formula	symmetry	method	result
Mn$_{21}$O$_{40}$	P1	r²SCAN+U	G-modulus 66 GPa; modulus of elasticity 167 GPa
Ba$_{2}$NbS$_{4}$	I4/mmm	r²SCAN	largest local moment 0.35 Bohr magnetons; μ$_{0M}$ 0.00 T; abs(P(E$_{F}$)) 0.00 %; FM stabilisation energy against the most favourable competing order -5 meV per magnetic atom